Crystal & Symmetry & System & Functional & Remark & Result \\
\hline
tetragonal Ge5Si & I-4m2 & under biaxial strain of +1.6% in the (001) plane & rSCAN & - & energy relative to the unstrained structure 5.094 meV per atom; half-trace of the in-plane stress tensor (compression negative) 2.242 GPa \\
tetragonal In2PtAg & P4/mmm & - & HSE06 hybrid DFT & - & lowest zone-center optical phonon frequency (negative if imaginary) 59.69 cm⁻¹ \\
BaAgGa3 & I4mm & - & r2SCAN+D3(BJ) & - & formation energy per atom -0.41 eV per atom \\
PbZn3Se2Te2 & Amm2 & - & r2SCAN meta-GGA & without LO-TO splitting & highest Γ-point phonon frequency 213 cm⁻¹ \\